formula  system  theory  remark  result
Me-amd adsorbed on Al-terminated RuAl(100)  Me-amd: N,N'-dimethylacetamidinate  RPBE//rev-vdW-DF2  the same calculation in rev-vdW-DF2 missed its lab check  formation energy (gas-phase references: CH4, NH3, H2) 3.80 eV
H interstitial close to the Si(001)/HfO2 interface  0.6 Å into the Si from interface 1, the upper (001) face of Si against HfO2, bonded to 1 O at charge +1, bonded to 1 Hf + 1 Si at charge -1, Fermi level at the VBM of Si, against H2 molecules  HSE06 hybrid DFT  one site in one model; its depth differs with its charge; not checked against measurements  defect formation energy in charge state +1 -0.96 eV
EtCp adsorbed on Ni/Si-terminated NiSi(111)  -  rev-vdW-DF2  this method missed its lab check  formation energy referenced to gas-phase CH4 and H2 5.17 eV
one added water molecule (whole or as two hydroxyls) in amorphous In-Ga oxide (In:Ga = 2:1)  at a site beside a void where it rests at charge 0 as two hydroxyls, with O bonded to Ga at 1.88 Å, Ga at 1.98 Å, and O bonded to In at 2.14 Å, In at 2.20 Å, Fermi level at the conduction band minimum, against water vapour  HISS  a learned potential made the glass; not checked against measurements, and a related check on crystals missed; without dispersion; one site in one model  formation energy in charge state 0 -1.42 eV
CHCHO on Mo(110)  -  RPBE//rev-vdW-DF2  the same calculation in rev-vdW-DF2 missed its lab check  formation energy (gas-phase references: CH4, H2O, H2) 2.03 eV
Cl_i in a-In-Ga-Zn-O (In:Ga:Zn = 4:1:1)  at a site where it rests at charge -1 as a chloride ion, with Cl bonded to Zn at 2.47 Å, In at 2.49 Å, In at 2.75 Å, In at 2.96 Å, Fermi level at the conduction band minimum, against ½Cl2  DD-PBE0  a learned potential made the glass; not checked against measurements; one site in one model  formation energy in charge state -1 -0.32 eV
N(CH3)2 adsorbed on Si-terminated Mo3Si(110)  -  optB88-vdW//rev-vdW-DF2  the same calculation in rev-vdW-DF2 missed its lab check  formation energy (gas-phase references: CH4, NH3, H2) 0.92 eV
Ti(N(CH3)2)2(NH2)Cl2 adsorbed on N/Ti-terminated TiN(100)  -  RPBE//rev-vdW-DF2  the same calculation in rev-vdW-DF2 missed its lab check  formation energy (reference states: Ti(s), CH4(g), NH3(g), HCl(g), H2(g)) 0.07 eV
Sc(MeCp)2 adsorbed on Al/Sc-terminated Al3Sc(111)  -  r2SCAN+rVV10//rev-vdW-DF2  the same calculation in rev-vdW-DF2 missed its lab check  formation energy relative to Sc(s), CH4(g) and H2(g) 10.32 eV
interstitial O in amorphous In-Ga-Zn oxide (In:Ga:Zn = 2:3:1)  at a site where it rests at charge 0 as a peroxide ion, with O bonded to In at 2.12 Å, In at 2.19 Å, and O bonded to Ga at 2.00 Å, Ga at 2.03 Å, Fermi level at the conduction band minimum, against ½O2  DD-PBE0  a learned potential made the glass; not checked against measurements, and a related check on crystals missed; one site in one model  formation energy in charge state 0 1.11 eV; formation energy in charge state -2 -2.19 eV
O interstitial in amorphous InGaZnO4  mean across sites, EF at CBM, reservoir ½O2  HSE06 (relaxed in HSE06)  a learned potential made the glass; not checked against measurements, and a related check on crystals missed  formation energy in charge state 0 0.96 eV; formation energy in charge state -1 0.34 eV; formation energy in charge state -2 -1.10 eV
one Cl atom replacing one O atom in amorphous In-Zn oxide (In:Zn atomic ratio 1:5)  site: O, original bonds: Zn 1.94/1.94/2.03/2.14 Å, Fermi level: CBM, reference states: ½Cl2 and ½O2  DD-PBE0  a learned potential made the glass; not checked against measurements; one site in one model  formation energy in charge state +1 1.08 eV
N occupying the oxygen site in amorphous 3:1:1 In-Ga-Zn oxide  site: O, original bonds: In 2.12/2.24/2.34/2.37 Å, Fermi level: CBM, reference states: ½N2 and ½O2  HISS  a learned potential made the glass; not checked against measurements, and a related check on crystals missed; a single hole may be bound too weakly; one site in one model  formation energy in charge state 0 4.94 eV
adsorbed cyclo-C(CC)CHCHCCHCH on the (10-11) surface of ruthenium  -  r2SCAN+rVV10//rev-vdW-DF2  the same calculation in rev-vdW-DF2 missed its lab check  formation energy referenced to gas-phase CH4 and H2 8.16 eV
missing Ta atom in amorphous Ni50Ta50  mean across local environments, one per site  PBEsol on r2SCAN geometries  not checked against measurements; a learned potential made the glass; only 2 sites gave a value; sites were chosen for an easy hop of the host's atom  energy of formation with respect to bulk Ta 2.34 eV
Cl occupying the oxygen site in amorphous 4:2:3 In-Ga-Zn oxide  in place of an O atom that had three In neighbors at 2.10, 2.11 and 2.18 Å, Fermi level at the bottom of the conduction band, with 1/2 Cl2 and 1/2 O2 as references  HISS  a learned potential made the glass; not checked against measurements; one site in one model; may include the glass's own relaxation  formation energy in charge state +1 0.96 eV
interstitial H near the interface of SiO2 on Si(110)  0.2 Å into the Si from interface 1, bonded to 1 Si at charge +1, bonded to 1 Si at charge -1, Fermi level at the VBM of Si, against H2 molecules  HSE06 hybrid DFT  one site in one model; not checked against measurements  defect formation energy in charge state +1 0.24 eV; defect formation energy in charge state 0 1.64 eV
oxygen vacancy near the a-Al2O3/a-SiO2 interface  in a-Al2O3 1.2 Å from interface 1, at a site bound to 3 Al, Fermi energy at the a-Al2O3 valence-band edge, against the isolated O2 molecule  HISS  one site in one model; a nearby site is lower; a lower state of another sort isn't counted; includes a wider rearrangement of the stack; a lower structure may be missing; not checked against measurements  defect formation energy in charge state +2 -1.56 eV
interstitial H near the interface of Si3N4 on the polar faces of Al0.25Ga0.75N  3.6 Å into the Al0.25Ga0.75N from interface 1, the metal face, (0001), of Al0.25Ga0.75N against Si3N4, bonded to 1 N at charge +1, bonded to 1 Al + 2 Ga at charge -1, Fermi level at the VBM of Al0.25Ga0.75N, against H2 molecules  r2SCAN meta-GGA  one site in one model; the H stays a proton, with its electrons on the stack's own atoms; not checked against measurements  defect formation energy in charge state 0 2.41 eV
Cu(CH3C(O)CHC(CH2)O)(acac) adsorbed on Cu(111)  acac: acetylacetonate  optB88-vdW//rev-vdW-DF2  the same calculation in rev-vdW-DF2 missed its lab check  E_f (vs. Cu(s), CH4(g), H2O(g), H2(g)) 10.15 eV
CH3CH2C/TaSi2(10-12) (Si-terminated)  -  rev-vdW-DF2  this method missed its lab check  formation energy referenced to gas-phase CH4 and H2 1.82 eV
F occupying the oxygen site in amorphous 1:4:1 In-Ga-Zn oxide  mean over sites, EF = Ec, versus ½F2 and ½O2  HSE06 (relaxed in HSE06)  a learned potential made the glass; not checked against measurements; some of its traps are shallow in r2SCAN, and may ionise in a larger cell  formation energy in charge state -1 0.48 eV
CCHCHCHCCCH2CO on Rh(211)  -  optB88-vdW//rev-vdW-DF2  the same calculation in rev-vdW-DF2 missed its lab check  formation energy (gas-phase references: CH4, H2O, H2) 7.55 eV
CCF3 adsorbed on Ir(111)  -  rev-vdW-DF2  this method missed its lab check  formation energy (gas-phase references: CH4, HF, H2) 2.75 eV